Simulation summary

Within a mean-field microkinetic model on RPBE//rev-vdW-DF2 (worse than guessing on published processes), thermal ALD of ruthenium on the (0001) surface of ruthenium with a (MeCp)2Ru half-cycle followed by the CH₃OH half-cycle (doses: 10 Pa for 2 s then 100 Pa for 10 s, with 5 s purges) (remark: this model missed its lab check; the model has no sink for the precursor's carbon, so any that stays limits growth; no growth of Ru; that may be false, as this functional puts deposition too far uphill) is found to have a net Ru loading per cycle at T = 100 °C of 0.00 atoms/nm², a net Ru loading per cycle at T = 200 °C of 0.00 atoms/nm², a net Ru loading per cycle at T = 300 °C of 0.00 atoms/nm² and a net Ru loading per cycle at T = 400 °C of 0.00 atoms/nm².